When the gas-phase reaction Ir(EtCp)(chd) → Ir(chd) + EtCp (chd: 1,3-cyclohexadiene) is calculated with rev-vdW-DF2//PBE0-D3(BJ) (remark: not checked against measurements), the ΔH_rxn at 298 K is 487.7 kJ/mol. When interstitial fluorine in amorphous indium gallium oxide (In:Ga = 1:1) (site occupied as fluoride at defect charge -1, F shared by two Ga cations 1.96 and 1.96 Å away, electron chemical potential at the CBM, ½F2 reference state) is calculated with DD-PBE0 (remark: a learned potential made the glass; not checked against measurements; one site in one model), the defect formation energy, q = -1 is -3.10 eV. When the (21-31) twinning boundary in the AlB2-type phase of TiB2 is calculated with r2SCAN + Landauer transport (remark: this method missed its lab check on pure metals' clean boundaries), the RA product is 4.49 fΩ m², the electron reflection coefficient R (mean) is 60.8 % and the Landauer conductance per unit area is 0.1355 ×10¹⁵ S/m². We ran r2SCAN on interstitial C in rutile GeO2 (P42/mnm) (in the lowest form on its migration path) (remark: not checked against measurements) and found that its minimum eigenvalue of the elastic dipole tensor P(q = +4), electron chemical potential at the VBM (positive for a defect that expands the host) is 12.4 eV, its second-largest principal value of the elastic dipole tensor P_ij at q = +4 with the Fermi level at the valence band edge (positive sign for expansion) is 18.1 eV and its maximum eigenvalue of the elastic dipole tensor P_ij for q = +4 and E_F = E_VBM (positive = expansive) is 35.2 eV. We ran r2SCAN on r2SCAN+rVV10 geometries on the reaction Si-C + H2O → Si-OH + H-C of one molecule with one Si-C bond in amorphous SiOCN with 11 at.% H (Si40O40N18C10H14 model) (at a representative 1.88 Å Si–C bond, attacked Si coordinated by 2 O, 1 N and 1 C, leaving C by 2 H and 2 Si at 106°, 106° and 129° to the bond) (remark: barely checked against measurements; the glass is a bond-switching model; probably about 0.2 eV too low, to judge by coupled cluster on molecules) and found that its relative TS energy ΔE_TS (w.r.t. the gas-phase reactant and guest-free glass) is 1.87 eV and its activation barrier ΔE‡ referenced to the molecule's most stable precursor state at the bond is 2.09 eV. We ran non-spin-polarized r2SCAN+rVV10//rev-vdW-DF2 on the breakup of surface-bound AlH(CH3)Cl into adsorbed AlHCl and CH3 fragments on the (110) face of Al3Ti (remark: the same calculation in rev-vdW-DF2 missed its lab check; these minima needn't be the lowest) and found that its forward activation energy from the local minimum immediately preceding the transition state is 0.604 eV and its reverse activation energy relative to the adjacent product-side local minimum is 0.164 eV. When an H atom (neighbours In at 1.85 Å (which has 4 O); nearest O at 2.52 and 2.60 Å) at an O vacancy holding one H (charge +1; as H on metal; the missing O was bonded to 3 Ga; nearest metals Ga at 1.6 Å, Ga at 2.1 Å, Ga at 2.7 Å, Ga at 2.8 Å and In at 3.3 Å) in amorphous InGaZnO4 (cooled at 3 K/ps) is calculated with HSE06 on r2SCAN geometries (remark: such values missed their lab check, which had only other elements; a learned potential made the glass; includes a lasting rearrangement of the glass), the ²H quadrupole coupling constant C_Q is 0.037 MHz and the EFG asymmetry parameter η is 0.36. We ran r2SCAN on Li migration by the vacancy mechanism in Mo (Im-3m) (on Mo's site, paired with a vacancy of Mo) (remark: not checked against measurements) and found that its activation energy for migration in three dimensions is 1.35 eV, its peak energy of the highest impurity–vacancy exchange step, measured from the most strongly bound impurity–vacancy pair is 0.51 eV and its impurity–vacancy binding energy (positive if attractive) is 0.04 eV. We ran transition-state theory on rev-vdW-DF2//r2SCAN+rVV10 on the reaction O-H* + MoO2Cl2 → O-MoO2Cl* + HCl at a full inhibitor layer of bis(dimethylamino)dimethylsilane (bound by SiMe2(NMe2)2 + H* → SiC4H12N* + C2H7N; 1.8 per nm²), less one molecule per cell, on non-crystalline Al2O3 with 7.2 surface OH groups per square nanometer (lateral cell area 1.11 nm², under 10 Pa of gas) (remark: not checked against measurements; one patch of a glass that a learned potential made; the slab has a lower form; with estimated vibrations) and found that its Arrhenius activation energy E_a with the adsorbed state as initial state, T = 400 °C is 0.65 eV, its log10[k(400 °C)/s⁻¹] for the adsorbed precursor state reacting is 8.4, its lg(k_rev/s⁻¹), T = 400 °C is 8.7, its activation energy from the local Arrhenius slope for gaseous product desorption at 400 °C is 0.41 eV, its base-10 logarithm of the product desorption rate constant in s⁻¹ at 400 °C is 12.4 and its lg of the reactive collision probability at the surface at 400 °C is -0.5. When CO on Ir(111) with one fcc-hollow O per four surface Ir atoms in a (2×2) arrangement (molecular adsorption, coverage 0.98 nm⁻²) is calculated with rev-vdW-DF2, the d_min(C_ads-Ir_surf) is 1.85 Å. When the band of the bend of GeH bonded to three Ge (6 modes per cell) at the reacting site after the step O-H* + HfCl4 → O-HfCl3* + HCl on Ge(100)-(2×1) surface made up of H–Ge–Ge–OH dimers with all OH groups on one side of the row (cell area 1.3 nm²) is calculated with rev-vdW-DF2 (remark: the product may have lower forms), the intensity-weighted ⟨ν̃_harm⟩ is 509 1/cm. We ran PBEsol on the band of the bend of GeH bonded to Ge and two Si (the lower in wavenumber of 2 such; one mode per cell) at the reacting site after the step H2O(g) → OH* + H* (at the two atoms of one dimer (bare Ge and bare Ge)) on (001) face of silicon (2×1 structure, rest of the surface covered with H) (cell area 2.4 nm²) (remark: the product may have lower forms) and found that its harmonic vibrational frequency is 511 1/cm. When the gas-phase dissociative electron attachment e⁻ + ZnMe(NEtMe) → Zn(NEtMe)⁻ + CH3 is calculated with ωB97M-V//ωB97X-D3(BJ) (remark: not checked against measurements), the thermodynamic threshold (T = 0 K) is 1.91 eV. When a single Kr atom on freestanding graphene with a pore formed by removing one C₆ ring and replacing the 6 edge atoms with O is calculated with rev-vdW-DF2 on r2SCAN+rVV10 geometries (remark: r2SCAN+rVV10 missed its lab check on the few such cases measured), the energy of physisorption (negative if energetically favourable) is -0.140 eV. When the decomposition of surface-bound Ni(CH2CHCH2)(CH2CHCH) to surface-bound Ni(CH2CHCH2) and CH2CHCH on silicon-terminated NiSi2(111) is calculated with harmonic transition-state theory on optB88-vdW//rev-vdW-DF2 (remark: the same calculation in rev-vdW-DF2 missed its lab check on barriers), the log10 of the forward rate coefficient in s⁻¹ at 200 °C is 10.9, the log10 of the forward rate coefficient in s⁻¹ at 300 °C is 11.3, the log10 of the forward rate coefficient in s⁻¹ at 400 °C is 11.6 and the log10 of the reverse rate constant in s⁻¹ at 300 °C, per site at unit coverages is 7.1. When gaseous SH⁺ (cation of: sulfanyl radical) is calculated with ωB97M-V//ωB97X-D3(BJ), the GS spin multiplicity is 3. When Mo replacing Hf (Mo(Hf)) in monoclinic hafnia (P2_1/c) (charge -3, spin 1/2, about C1 symmetry, nucleus: Hf with 7 O at 1.99 to 2.29 Å, 3.89 Å from the atom with the most spin) is calculated with PBEsol on HSE06 geometries (remark: this charge is never the stable one), the net spin within the atom's Voronoi cell is 0.002 electrons. When aqueous [Hf(C2O4)(OH)3(H2O)]⁻ (octahedral, singlet, ligand bound by 2 carboxyl O; ligand, in any protonation state: oxalate) is calculated with B3LYP-D4/C-PCM with 12 explicit outer waters, the average Hf–O bond distance for coordinated carboxy groups is 2.212 Å, the Hf–O(H) bond length (avg.) is 2.030 Å, the Hf–water bond distance (avg.) is 2.256 Å, the number of solute–H···OH₂ hydrogen bonds to the outer waters is 5 and the hydrogen-bond number N_HB (donor: outer waters, acceptor: solute) is 8. When Pca2₁ ZrO2 with 3.12% Ba on cation sites, compensated by vacancies on 1.56% of O sites (in-plane lattice fixed to the polar phase's (111) plane at 0% biaxial strain, most stable orientation of this phase, one Zr31BaO63 special quasirandom structure) is calculated with r2SCAN (remark: not checked against measurements), the energy difference from the polar Pca2_1 film, E − E_film(Pca2_1) is 0.0 meV per formula unit. We ran r2SCAN+rVV10 on tetragonal (P42/nmc) HfO2 with Gd on 12.5% of the cation sites and Nb on 12.5% of the cation sites (stress-free, one quasi-random Hf24Gd4Nb4O64 cell) (remark: not checked against measurements; the tetragonal cell is distorted, and is tetragonal only on average) and found that its average high-frequency dielectric constant ε_∞ is 4.85. We ran a mean-field microkinetic model on RPBE//rev-vdW-DF2 (worse than guessing on published processes) on thermal-mode ALD of Mo3Si, step 1 MoO2Br2, step 2 Si2Cl6, step 3 H2, on the Si-terminated Mo3Si(110) growth surface (doses: 10 Pa for 2 s then 100 Pa for 10 s then 100 Pa for 10 s, with 5 s purges) (remark: this model missed its lab check; saturation is unsure, as dense layers rebuild the surface; no growth of Mo3Si, with solid SiO2 favoured; that may be false, as this functional puts deposition too far uphill; not yet steady) and found that its net Mo loading per cycle at T = 300 °C is 0.059 atoms/nm² and its net Si loading per cycle at T = 300 °C is 0.00 atoms/nm². We ran RPBE on r2SCAN geometries on the coherent (111) twin boundary in Cu3Au (Pm-3m) (ε_zz = +3% (z ∥ plane normal), enthalpy at the corresponding fixed σ_zz) (remark: not checked against measurements) and found that its fault energy per unit area is 11.6 mJ/m². We ran r2SCAN on an In atom (with a share of the trapped electrons; neighbours O at 2.19, 2.29, 2.36 and 2.45 Å; nearest metal Zn at 2.55 Å; 2.69 Å from the defect) at interstitial H (charge -1; as a hydroxyl; nearest metals Zn at 2.5 Å, In at 2.7 Å, Ga at 2.7 Å, Ga at 2.9 Å and Ga at 3.0 Å) in amorphous In-Ga-Zn-O (In:Ga:Zn = 2:1:2) (remark: not checked against measurements; a learned potential made the glass; it may ionize in a larger cell; metals trap two of the electrons, and in HSE06 such forms are almost never as stable as charge +1; includes a lasting rearrangement of the glass; without the cell's charged background, about 0.2 eV higher per unit of positive charge; with the core hole its sign may differ) and found that its initial-state In 1s core-level shift (CLS) from the mean In binding energy in the defect-free film is 0.10 eV and its initial-state In 1s core-level shift (CLS) from the same atom's binding energy in the pristine structure is -0.23 eV. When the gas-phase dissociative ionization e⁻ + SnCl3(NHtBu) → SnCl3⁺ + NHtBu + 2 e⁻ is calculated with B2GP-PLYP-D3(BJ)//ωB97X-D3(BJ) (remark: not checked against measurements), the thermodynamic threshold (T = 0 K) is 11.60 eV. We ran HSE06 (partly with r2SCAN force constants) + T-matrix and Boltzmann transport on Pb replacing Si (Pb(Si)) in 3C-silicon carbide (1 × 10²⁰ neutral defects per cubic centimeter) (remark: the same calculation in r2SCAN missed its lab check; from a small supercell, whose images affect the defect strongly) and found that its lattice thermal conductivity κ_L at room temperature for a boundary mean free path of 20 nm is 32.1 W/(m·K), its lattice thermal conductivity κ_L at room temperature for a boundary mean free path of 100 nm is 73.0 W/(m·K) and its lattice thermal conductivity κ_L at room temperature for a boundary mean free path of 1000 nm is 113 W/(m·K). We ran optB88-vdW//rev-vdW-DF2 on atomic Co adsorbed on Co/Si-terminated CoSi(100) precovered with 15.4 Si per nm² (surface cell area 1.17 nm²) (remark: the same calculation in rev-vdW-DF2 missed its lab check on clean surfaces; the surface itself rearranges; the layer rearranges into a higher form than its reference, and a lower one may exist) and found that its formation energy relative to the Co bulk phase is -1.14 eV and its shift in adsorption energy vs. the clean surface (positive if weaker) is -2.22 eV. When m-ZrO2 (space group P21/c) with substitutional Gd at 6.25% and Sc at 6.25% of cation sites plus charge-compensating vacancies at 3.12% of O sites (relaxed lattice parameters and positions (zero stress), one Zr28Gd2Sc2O62 SQS, no configurational averaging) is calculated with HSE06 on r2SCAN+rVV10 geometries (remark: not checked against measurements; a more distorted form of the stress-free polar phase is lower), the energy relative to the polar orthorhombic Pca2_1 phase is -51.4 meV per formula unit. We ran RPBE ΔSCF on r2SCAN+rVV10 geometries on a C atom (in C2H3O; bonded to O and C, and to Ru of the surface) of reacted MeCHO (split into C2H3O (on Ru) and H (on Ru)) on bare (0001)-oriented ruthenium surface (0.99 nm⁻² coverage) (remark: other products may be lower) and found that its C 1s core-level binding energy relative to E_F (calibrated against one experimental peak) is 285.14 eV. We ran r2SCAN on wurtzite-phase GaN in which arsenic occupies 8.33% of the anion positions (unstrained Ga48N44As4 supercell) (remark: not checked against measurements) and found that its static dielectric constant in the c-plane, strain-clamped is 10.51 and its static dielectric constant along c at fixed strain is 12.11. We ran binary-encounter-Bethe (BEB) theory on Hartree-Fock orbitals with an ωB97M-V threshold on gaseous IrF(CO)2 (name: dicarbonylfluoroiridium) (remark: not checked against measurements; Hartree-Fock's electronic state may differ from DFT's) and found that its total ionization cross section at an incident electron energy of 10 eV is 0.0308 Å², its total ionization cross section at an incident electron energy of 12 eV is 0.275 Å², its total ionization cross section at an incident electron energy of 15 eV is 1.07 Å², its total ionization cross section at an incident electron energy of 20 eV is 2.62 Å², its total ionization cross section at an incident electron energy of 30 eV is 5.97 Å² and its total ionization cross section at an incident electron energy of 50 eV is 9.27 Å². When the gas-phase oxidative addition Ru(dmbd)(CO)2 + HCl → RuH(dmbd)Cl(CO)2 (dmbd: 2,3-dimethylbutadiene) is calculated with transition-state theory with Eckart tunneling on r2SCAN-D4//ωB97X-D3(BJ) (remark: the same calculation in ωB97M-V missed its lab check on rates; part of the path wasn't followed, so the barrier may be higher; one step's saddle wasn't found in DFT; overstated, as the saddle lies below the reactants; may be far slower at low pressure), the decadic logarithm of the reaction rate constant in cm³ per molecule per second at 100 °C in the high-pressure limit is -9.6, the decadic logarithm of the reaction rate constant in cm³ per molecule per second at 200 °C in the high-pressure limit is -10.2, the decadic logarithm of the reaction rate constant in cm³ per molecule per second at 300 °C in the high-pressure limit is -10.7 and the decadic logarithm of the reaction rate constant in cm³ per molecule per second at 400 °C in the high-pressure limit is -11.1. We ran a collision-limit estimate on CCSD(T)//PBE0-D3(BJ) on the gas-phase reaction RhCp(CO)(N2) → RhCp(N2) + CO (remark: not checked against measurements) and found that its log10 of the upper limit to the high-pressure-limit rate constant (s⁻¹) at 200 °C is -5.6, its log10 of the upper limit to the high-pressure-limit rate constant (s⁻¹) at 300 °C is -1.4 and its log10 of the upper limit to the high-pressure-limit rate constant (s⁻¹) at 400 °C is 1.6.